Simulation summary

formula	space group	system	functional	result
K2PtC2	P-3m1	+2% biaxial strain in the (0001) plane, other dimensions held	PBE	average distance from each atom to its closest neighbor 2.147 Å; min. Pt–1NN distance 1.973 Å; largest Pt–ligand distance in the first coordination shell 1.973 Å
ordered SrZr$_{0.5}$Ti$_{0.5}$O$_{3}$	#225	+3% uniaxial strain along [111], other dimensions held	PBEsol	average distance from each atom to its closest neighbor 2.152 Å; min. Zr–1NN distance 2.083 Å; largest Zr–ligand distance in the first coordination shell 2.083 Å
TiBiSc₂O₆	R3	fixed TiBiFe₂O₆ cell	PBEsol	average distance from each atom to its closest neighbor 1.992 Å; Sc-site bond length averaged over the 6 nearest neighbours 2.064 Å
molybdenum ditelluride (MoTe$_{2}$)	-	freestanding sheet, +3% biaxial strain in its plane	PBE	average distance from each atom to its closest neighbor 2.762 Å; thickness t measured between outermost atomic centres 4.064 Å; min. Mo–1NN distance 2.714 Å; largest Mo–ligand distance in the first coordination shell 2.972 Å
Nb3Al3C5	P63/mmc	on the lattice of Hf3Al3C5	r2SCAN	average distance from each atom to its closest neighbor 2.121 Å; Nb-site bond length averaged over the 6 nearest neighbours 2.343 Å
HfTa$_{2}$Nb$_{2}$C$_{5}$	#8	+1.6% biaxial strain in the (001) plane, other dimensions held	PBEsol	average distance from each atom to its closest neighbor 2.235 Å; min. Nb–1NN distance 2.228 Å; largest Nb–ligand distance in the first coordination shell 2.294 Å
TaMo$_{3}$N$_{4}$	#10	+2.25% uniaxial strain along [001], other dimensions held	r2SCAN	average distance from each atom to its closest neighbor 2.205 Å; min. Ta–1NN distance 2.207 Å; largest Ta–ligand distance in the first coordination shell 2.216 Å
Cr$_{3}$Te$_{4}$	#12	-3% biaxial strain in the (010) plane, other dimensions held	PBE	average distance from each atom to its closest neighbor 2.708 Å; min. Te–1NN distance 2.686 Å; largest Te–ligand distance in the first coordination shell 2.813 Å
CaAl$_{2}$HfO$_{6}$	#121	on the lattice of PbAl2HfO6	PBEsol	average distance from each atom to its closest neighbor 1.989 Å; Ca-site bond length averaged over the 20 nearest neighbours 2.886 Å
YIn$_{2}$N$_{3}$	#164	on the lattice of YSc2N3	PBE	average distance from each atom to its closest neighbor 2.321 Å; In-site bond length averaged over the 6 nearest neighbours 2.318 Å
Ni6AuHg	P-6m2	+2.25% biaxial strain in the (11-20) plane, other dimensions held	PBEsol	average distance from each atom to its closest neighbor 2.513 Å; min. Ni–1NN distance 2.448 Å; largest Ni–ligand distance in the first coordination shell 2.841 Å
CdSiTe$_{2}$	#187	on the lattice of CdSiSe2	rev-vdW-DF2	average distance from each atom to its closest neighbor 2.544 Å; mean first-shell distance at the Te site 2.655 Å